Calculated properties

According to vdW-DF-cx, Mn2Fe2PdCo [P2/m] has a magnetic moment of 2.3 μ_B/atom.
At the HSE06 hybrid DFT level, FeRh4Ge3 [P4/mmm] (on the lattice of FeCo4Ge3) shows a magnetic moment of 0.5 μ_B/atom.
According to r2SCAN meta-GGA, Ni$_{2}$In$_{2}$Te [#187] has a magnetic moment of 0.1 μ_B/atom.
According to DFT (PBEsol), GaCo$_{3}$Mg$_{2}$ [#166] (-1% (0001) biaxial strain) has a magnetic moment of 0.6 μ_B/atom.